DFT results

- ordered Hf0.5Zr0.5S2, freestanding sheet, +1% uniaxial strain in its plane, at right angles to a shortest lattice vector: PBE0@PBE ionization energy 7.35 eV
- W4S3O5, sheet: DFT (PBE) (remark: doubtful) ionization energy 5.23 eV
- ZrSe2, sheet: DFT (PBE) ionization energy 5.62 eV
- BiSb3Te6, freestanding sheet, +3% biaxial strain in its plane: DFT (PBE) (remark: doubtful: the k-points may have missed a band edge, or a crossing of bands) ionization energy 5.20 eV
- InTe, freestanding sheet: PBEsol+D3(BJ) ionization energy 5.53 eV
- BSb, freestanding sheet: DFT (PBEsol) ionization energy 4.57 eV
- Pt3S3Te2Se, freestanding sheet, +2% biaxial strain in its plane: DFT (PBE) (remark: doubtful) ionization energy 4.99 eV
- Bi2OS2, freestanding sheet: PBE+D3(BJ) ionization energy 5.17 eV
- GaTeCl, freestanding sheet: DFT (PBEsol) ionization energy 6.53 eV
- As2Te3, freestanding sheet, +0.8% biaxial strain in its plane: r2SCAN+D3(BJ) ionization energy 4.89 eV
- YCl3, freestanding sheet, on the lattice of InCl3: PBE0@PBE ionization energy 9.58 eV
- ordered GeS0.5Se0.5, freestanding sheet, +2% uniaxial strain in its plane, at right angles to a shortest lattice vector: DFT (PBEsol) ionization energy 4.45 eV